Simulation summary

formula & space group & system & theory & remark & result & lab value \\
\hline
intermetallic Sr2Sn2Bi(110) surface & Cmmm & t_film = 13.1 Å & v2-sregTM & - & work function 3.19 eV & - \\
Ag2O6STe & Cm & - & rev-vdW-DF2 & doubtful: the cell and its end members may not have kept one structure & energy of mixing from AgSO3 and AgTeO3 in the C2/m structure 16.95 meV/atom & - \\
As4Ga3In3Sb2 & Pmm2 & - & PBEsol0+SOC & - & calculated widest gap near the Fermi level 0.729 eV; calculated gap between filled and empty levels 0.729 eV & - \\
HfZrTaS6 (hafnium zirconium tantalum sulfide) & P312 & 2D sheet, 1-layer slab & HSE06+D3(BJ) & doubtful: it includes the strain energy of another functional's geometry & formation energy -1.47 eV per atom & - \\
B-type scandium(III) oxide & C2/m & Se substituting for O (Se_O) (site 3 of 5), 1 in every 27 substituted & r²SCAN0 & - & calculated widest gap near the Fermi level 4.957 eV; calculated gap between filled and empty levels 4.957 eV & undoped Sc2O3 (Ia-3): band gap = 5.7 eV \\
LaPd2Ga & R-3m & (11-20) surface, 6.6 Å film & TM & doubtful: it includes the strain energy of another functional's geometry & surface energy 1.39 J/m² & - \\
In2AlSb3 (indium aluminum antimonide) & Cmc21 & Zn substituting for Al (Zn_Al), 1 in every 4 substituted & PBEsol & - & density of states within about 0.4 eV of the Fermi level 0.352 states/eV per atom & - \\
Ni6GaAl5 & Cmmm & - & PBEsol & - & bulk modulus 175 GPa & - \\
HfTiAg10 & I4/mmm & - & HISS & - & density of states within about 0.4 eV of the Fermi level 0.357 states/eV per atom & - \\
La14InAl & P4/mmm & neutral O interstitial, 32-atom cell & PBEsol & - & density of states within about 0.4 eV of the Fermi level 1.300 states/eV per atom & - \\
intermetallic ScTi5Co6 & C2/m & Zr substituting for Ti (Zr_Ti) (site 2 of 3), 1 in every 10 substituted & r2SCAN & doubtful: two programs disagree under PBEsol & net spin moment of the cell 9.283 μB & - \\
Ga3NP2 & Imm2 & - & mBEEF & - & calculated smallest direct gap 0.690 eV & - \\
SrCeN2 (strontium cerium nitride) & R-3m & neutral H interstitial (H_i), 28-atom cell, μi = μi(pure element) & PET-OMat-S (machine-learned potential) & - & formation energy 0.03 eV & - \\
intermetallic Pt2Ag3(10-11) surface & R-3m & t_film = 7.2 Å & PBEsol & - & surface energy 1.63 J/m² & - \\
Y2Pt3CuGe4 (yttrium platinum copper germanide) & P-4m2 & neutral Ge vacancy (V_Ge) (site 1 of 3), 30-atom cell, μi = μi(pure element) & PBEsol & - & formation energy 1.20 eV & - \\
CP3Se3Y8 & R-3m & neutral C self-interstitial (C_i), 30 atoms/cell & SCAN+rVV10 & - & density of states within about 0.4 eV of the Fermi level 0.392 states/eV per atom & - \\
In3P2Sb & Cm & Ga substituting for In (Ga_In) (site 1 of 6), 1 in every 18 substituted & r2SCAN & - & substitution energy 0.14 eV & - \\
Cl3CrF3La & Fmm2 & - & r²SCAN+rVV10 & - & largest spin moment on one atom 2.527 μB & - \\
MoSSe & Pmmn & - & HSE06+D3 & - & volume 18.9 Å³ per atom & - \\
BaFe2O8P2 & R-3 & As substituting for P (As_P), 1 in every 8 substituted & PBEsol & - & net spin moment of the cell 32 μB; largest spin moment on one atom 3.491 μB & - \\
L12 Pt3Sn & Pm-3m & Cd substituting for Pt, 1 in 24 & r2SCAN & - & density of states within about 0.4 eV of the Fermi level 0.295 states/eV per atom & - \\
Zr6MoWN12 & Cm & - & PBEsol & - & formation energy -1.34 eV per atom & - \\
intermetallic FeCoPt & P-6m2 & - & PBEsol & - & lowest optical phonon at the zone centre (negative if imaginary) 90.44 cm⁻¹ & - \\
TaCoNiSi3 & R3m & - & HISS & doubtful: the average over energy may be far from the value at the Fermi level itself, and can even change the other way & density of states within about 0.4 eV of the Fermi level 0.129 states/eV per atom & - \\
Hf4Ta2Al3C3 (hafnium tantalum aluminum carbide) & C2/c & - & HSE06 & - & density of states within about 0.4 eV of the Fermi level 0.261 states/eV per atom & - \\
Ge4Mo3Si4W & Immm & - & PET-OMat-S (machine-learned potential) & - & formation energy -0.23 eV per atom & - \\
MgFe6Ge6 & P6/mmm & - & PBEsol & - & calculated band gap 0.00 eV & - \\
ZrTi2GeO8 & Cmm2 & - & r2SCAN & - & lattice constant a 6.487 Å; lattice constant b 6.575 Å; lattice constant c 6.045 Å & - \\
intermetallic Fe3Ni4(110) surface & Immm & t_film = 10.1 Å & PBEsol & - & surface energy 2.46 J/m² & - \\
Rh4Ni & I4/mmm & - & r2SCAN & - & formation energy 0.03 eV per atom & - \\
intermetallic MnNi2 & - & film with its surfaces parallel to the (001) planes, ~11 Å slab cut parallel to {100} of the cubic parent structure, with Fe occupying the outermost Mn sites & r2SCAN & - & density of states within about 0.2 eV of the Fermi level 0.621 states/eV per atom; spin polarisation near the Fermi level -63.35 %; largest spin moment on one atom 3.628 μB & - \\
intermetallic Ca2MgPt2(100) surface & Immm & t_film = 6.4 Å & r2SCAN & - & work function 3.52 eV & - \\